DFT results

1. α-aluminum oxide, P incorporated on the O sublattice: r2SCAN with HSE06 band edges (remark: an unsure finite-size correction; the host's gap may be too narrow; this method missed its lab check) trap level Et − Ev (5+/4+) 2.23 eV, trap depth Ec − Et (5+/4+) 5.88 eV, trap level Et − Ev (4+/3+) 3.16 eV, trap depth Ec − Et (4+/3+) 4.95 eV, trap level Et − Ev (3+/+) 3.50 eV, trap depth Ec − Et (3+/+) 4.61 eV